DFT results

| crystal | space group | system | functional | remark | theoretical E_gap [eV] |
|---|---|---|---|---|---|
| ScLuAl2O6 | P21/c | - | HSE06 hybrid DFT | - | 4.78 |
| Rb2CuAsCl6 | P-3m1 | - | DFT (PBE) | - | 1.48 |
| Sc2ZrAs2Se2 | Pmmm | +2% biaxial strain in the (001) plane | LDA (VWN) | - | 0.00 |
| Pt₃Cd₃SnSb (platinum cadmium tin antimonide) | No. 25 | at the lattice parameters of Pt₃Zn₃SnSb | DFT (PBEsol) | - | 0.00 |
| CaZn₃O₄ (calcium zinc oxide) | No. 38 | - | mBJ | - | 3.20 |
| ZrWN₂ (zirconium tungsten nitride) | No. 187 | at p = 7.5 GPa | r2SCAN meta-GGA | - | 0.00 |
| K₂HgO₂ (potassium mercury oxide) | No. 139 | uniaxial strain ∥ [110]: -1% | HSE06@PBE | - | 3.56 |
| NiFe | P4/nmm | -2% biaxial strain in the (110) plane | vdW-DF | - | 0.00 |
| K₅NaSe₃ (potassium sodium selenide) | No. 189 | - | HSE06 hybrid DFT | - | 2.05 |
| Bi₈Te₉ (bismuth telluride) | No. 166 | (0001) plane strained biaxially by +2% | vdW-DF-C09 | - | 0.00 |
| antifluorite Mg₂C | - | under uniaxial strain of -3.6% in the [001] direction, other dimensions fixed | PBE0@PBE | - | 1.88 |
| NbMoS₂Se₂ | No. 156 | (0001) plane strained biaxially by +0.8% | DFT (PBEsol) | - | 0.00 |
| ordered AgCl₀.₅Br₀.₅ | No. 227 | - | DFT-LDA | - | 0.49 |
| CuFeC₂O₆ | No. 148 | at the lattice parameters of MnFeC₂O₆ | r²SCAN+rVV10 | doubtful: the gap is so narrow that the bands may be crossed or inverted | 0.10 |
| TlBiSeTe | R3m | -2% biaxial strain in the (0001) plane | GW (G0W0@PBE) | - | 0.37 |
| ordered Sn₀.₅Si₀.₅O₂ | No. 3 | at the lattice parameters of TiSiO₄ | DFT (PBE) | - | 2.90 |